Q: What does PET-MAD-S 1.6 (machine-learned potential) give for As substituting for N in NH4At (P-43m) (1 in 8)?
A: The substitutional energy is 3.50 eV.

Task: estimate the DFT (r2SCAN) result for Co substituting for Ni (12-fold site) in TiNi12 (I4/mmm) (1 in 24).
Answer: DOS within ~0.4 eV of E_F 1.246 states/eV per atom, spin polarization near the Fermi level -62.33 %, net spin magnetisation per cell 13.35 μB and largest on-site spin moment 1.936 μB

Task: estimate the DFT (PBEsol) result for a neutral Sc-on-Mn antisite in Sc2MnS4 (Fd-3m) (28-atom cell) (remark: not the ground state; doubtful: the moment doesn't fit the electron count, so bands are partly filled on this k-mesh).
Answer: net spin magnetisation per cell 14.54 μB and largest on-site spin moment 4.030 μB

Q: What does DFT-LDA give for a neutral N interstitial in Sc2InAl3N6 (P-3m1) (48-atom cell)?
A: The net spin magnetisation per cell is 1 μB and the largest on-site spin moment is 0.201 μB.

Task: estimate the hybrid DFT (HSE06) result for InCrS3 (Cmc21, no. 36).
Answer: CBM effective mass 0.96 m₀

Task: estimate the v2-sregTM result for vanadium substituting for manganese in MnCoGe (P63/mmc, no. 194) (V doping level: 8.33%) (remark: doubtful).
Answer: DOS within ~0.4 eV of E_F 0.747 states/eV per atom, spin polarization near the Fermi level -11.86 %, net spin magnetisation per cell 34.05 μB and largest on-site spin moment 2.827 μB

Q: What does DFT (r2SCAN) give for a Cr_Mn center (next to 4 Al and 8 Mn) in Mn2FeAl (P4mm, no. 99) (1 of 16 replaced) (remark: doubtful)?
A: The unit-cell parameter a is 2.695 angstrom, the c-axis length is 7.164 angstrom, the average distance from the dopant site to its 12 nearest neighbors is 2.655 angstrom and the volume change per atom is 0.826 %.

Q: What does r2SCAN+rVV10 give for an As_Mg center in ilmenite-type MgSiO3 (1 of 8 replaced)?
A: The substitutional energy is 9.34 eV.